DFT results

According to r2SCAN+SOC, Ge_Al in Au6CuAl2 (Fmmm) (1 in 6) has a density of states within about 0.4 eV of the Fermi energy of 0.292 states/eV per atom.
At the r2SCAN level, Co2TlSe2 (I4/mmm) (remark: doubtful: it relaxed to a cell whose proportions differ from the given one's by over 8%) shows a density of states within about 0.2 eV of the Fermi energy of 0.516 states/eV per atom, a DOS spin polarization near EF of -41.12 % and a max. atomic spin moment ms of 2.152 μ_B. When Co2TlSe2 (I4/mmm) is measured, the ordered moment is 0.46 μB (for Co, incommensurate helical structure, moments in ab-plane, neutron diffraction).
According to PBEsol+DMFT, the (110) surface of MoPt2Cu (P4/mmm) (3.9 Å film) has a largest long-lived d-shell local moment in the paramagnetic state of 0.237 μ_B, an instantaneous d-shell moment (maximum over sites) of 1.817 μ_B and a quasiparticle mass enhancement factor m*/mb of 1.080.
According to r2SCAN, In_Pd^0 in Sc4RhPd2In (R-3m) (32-atom cell) has an average outward breathing displacement of the defect's nearest neighbours of 0.038 Å and a maximum change in position of a host atom of 0.113 Å.
At the r2SCAN level, Pb substituting for Sn in Cd2SnSiAs4 (I-4) (1 in 4) shows an a-axis lattice constant of 6.040 Å, a lattice parameter c of 11.54 Å, an average nearest-neighbor distance at the 4-coordinate dopant site of 2.707 Å and a lattice volume change on a per-atom basis of 0.732 %.
According to r2SCAN+rVV10, P substituting for S (site 4 of 6) in ZrSn3S6Se2 (P3m1) (1 in 18) has a substitution energy of 2.29 eV.
According to PBEsol, Al substituting for Hg (site 1 of 3) in MgHg3Zn2Te6 (P3m1) (1 in 9) (remark: doubtful) has a substitution energy of -0.04 eV.
According to HSE06, As_Si in magnesium orthosilicate (Cmc21) (1 in 6) has a theoretical maximum gap around the Fermi energy of 2.511 eV, a theoretical HOMO-LUMO gap of 1.380 eV, a total spin moment per cell of 1 μ_B and a max. atomic spin moment ms of 0.214 μ_B. As measured, undoped Mg2SiO4 (forsterite, Pnma) has a band gap of 8.8 eV (298 K, approximate value).
According to r2SCAN+D3(BJ)-ATM, Mo substituting for Nb in KNaLaNbO5 (P4/nmm) (1 in 4) (remark: doubtful: differences from other cells or methods may come from unequal k-meshes, smearings or other settings) has a max. atomic spin moment ms of 0.514 μ_B.
At the optPBE-vdW level, Y_Ca in Ca2Pd3Ag (R-3m) (25% Y) shows a density of states within about 0.4 eV of the Fermi energy of 0.430 states/eV per atom.
According to vdW-DF-C09, Cd_Ga in BaGaBO3F2 (P63/m) (1 in 6) has a total spin moment per cell of 1 μ_B and a max. atomic spin moment ms of 0.171 μ_B.
According to SevenNet-l3i5 (machine-learned potential), HfNbTi2O8 (Cmmm) has a compression modulus of 204 GPa.